Calculated properties

r2SCAN ΔSCF on r2SCAN+rVV10 geometries gives a surface Rh atom (bonded to 9 Rh, and to C of the adsorbate; 0.1 Å above the adsorbate-free surface's top heavy atom) beside reacted ZnEt2 (split into C2H5Zn (on Rh) and C2H5 (on Rh)) on clean Rh(111) (adsorbed at an areal density of 1.01/nm²) (remark: its lab check passed, but had no case like this; other products may be lower) a Rh 3d5/2 BE (vs. EF, one-point calibration to experiment) of 307.07 eV, a rhodium 3d5/2 core-electron binding energy shift (ΔCEBE) from the same level in the substrate of -0.15 eV, an initial-state contribution to the Rh 3d5/2 core-level shift relative to the substrate peak of -0.31 eV and a relaxation contribution to the Rh 3d5/2 chemical shift with respect to the substrate peak of 0.16 eV.